{"formula": "Co2Cu2Ni", "sg": "P-1, no. 2", "xc": "PBEsol+DMFT", "max. long-lived d moment (PM state) [Bohr magnetons]": 1.129, "instantaneous d-shell moment (maximum over sites) [Bohr magnetons]": 1.679, "QP mass enhancement": 3.035}
{"formula": "Sr3TiFe2O9", "sg": "P4/mmm, no. 123", "case": "uniaxially strained by +1.6% along [110], zero transverse strain", "xc": "PBEsol+DMFT", "max. long-lived d moment (PM state) [Bohr magnetons]": 3.759, "instantaneous d-shell moment (maximum over sites) [Bohr magnetons]": 3.920}